| compound | symmetry | method | result |
|---|---|---|---|
| Rh2S2BrCl | Cm | r²SCAN+rVV10 shifted to the HSE06 gap | refractive index at 589 nm nearly normal to the bc plane 2.98; refractive index (589 nm, 5° from c) 3.55; refractive index along the b axis at 589 nm 3.65 |
| KMnInF6 | P-31c | r²SCAN+U shifted to the HSE06 gap | n_o(589 nm) 1.43; index of refraction for c-polarized light (589 nm) 1.40 |
| (HBr)2(Se2Br2) | P1 | r²SCAN+rVV10 shifted to the HSE06 gap | refractive index (589 nm, 32° from c) 2.13; refractive index n at 49° from [100] (λ = 589 nm) 2.63; refractive index at 589 nm for light polarized at 33° to b 3.39 |
| OSSrZn | Pnma | r²SCAN shifted to the HSE06 gap | refractive index at 589 nm for light polarized along a 2.04; refractive index along the b axis at 589 nm 2.19; index of refraction for c-polarized light (589 nm) 2.06 |
| LiPb₂Se₄Y | P2/m | r²SCAN+rVV10 shifted to the HSE06 gap | refractive index at 589 nm nearly normal to the bc plane 3.31; refractive index along the b axis at 589 nm 3.37; refractive index (589 nm, 3° from c) 3.52 |
| HoN₂PaSe | I4mm | r²SCAN shifted to the HSE06 gap | n_o(589 nm) 3.29; index of refraction for c-polarized light (589 nm) 2.92 |
| LaNa₂O₄Y | P2/m | r²SCAN shifted to the HSE06 gap | n(589 nm) for E ⊥ bc 1.79; refractive index along the b axis at 589 nm 1.90; index of refraction for c-polarized light (589 nm) 1.90 |
| Gd₃NaO₁₄Sb₂Ti₂ | C2/m | r²SCAN shifted to the HSE06 gap | refractive index n at 4° from [100] (λ = 589 nm) 2.06; refractive index along the b axis at 589 nm 2.07; principal refractive index at 589 nm (axis nearly normal to the ab plane) 2.13 |
| Br₂Cl₆CrLi₅ | Cmmm | r²SCAN+U shifted to the HSE06 gap | refractive index at 589 nm for light polarized along a 1.82; refractive index along the b axis at 589 nm 1.89; index of refraction for c-polarized light (589 nm) 1.83 |
| C₁₀H₉Cl₂N₃O₅ | P1̄ | r²SCAN+rVV10 shifted to the HSE06 gap | refractive index n at 11° from [100] (λ = 589 nm) 1.59; refractive index at 589 nm for light polarized at 18° to b 2.01; refractive index (589 nm, 39° from c) 2.44 |
| Ba3Cr2S6 | R-3c | r²SCAN shifted to the HSE06 gap | n_o(589 nm) 2.62; index of refraction for c-polarized light (589 nm) 2.97 |
| C11H16N4O2S | P-1 | r²SCAN+rVV10 shifted to the HSE06 gap | refractive index n at 40° from [100] (λ = 589 nm) 1.59; refractive index (589 nm, 46° from c) 1.82; principal refractive index at 589 nm approximately along b* 1.95 |